Compound, Space group, Case, Method, Remark, Quadrupole coupling eQVzz/h of ⁹¹Zr [MHz], Net spin on the atom (in its Voronoi cell) [electrons]
baddeleyite (ZrO2), -, "pair made of Cl substituting for O and Mg substituting for Zr, charge 0, spin 1/2, on the O site with 3 Zr at a mean 2.09 Å, about C1 symmetry, nucleus: Zr with 7 O at 2.09 to 2.21 Å and 1 Cl at 3.26 Å, 2.14 Å from the atom with the most spin", PBEsol on HSE06 geometries, this charge is never the stable one, -33.1, -0.011
HfZrO4, Pc, "Sr on Hf's site next to a vacancy of O, polar orthorhombic phase, Hf and Zr in alternate (001) planes, charge +1, spin 1/2, on the O site with 2 Hf and 1 Zr at a mean 2.11 Å, about C1 symmetry, nucleus: Zr with 7 O at 2.06 to 2.29 Å, 2.09 Å from the atom with the most spin", r2SCAN on HSE06 geometries, this charge is never the stable one, 28.8, -0.013